Computed values

With r2SCAN, we obtain for yttrium impurity atoms dissolved in vanadium nitride (VN) (P-6m2) (rich limits from the elemental reference phases or the onset of spontaneous vacancy formation, neglecting secondary compound phases) (remark: this method missed its lab check; a structure wasn't relaxed in its final electronic state; this route is in doubt) an equilibrium activation energy Q for diffusion via V vacancies in the V-rich limit, measured from its lowest-energy site of 6.14 eV and an activation energy for V-vacancy-mediated diffusion at equilibrium under N-rich conditions, referenced to the most stable site of 3.43 eV.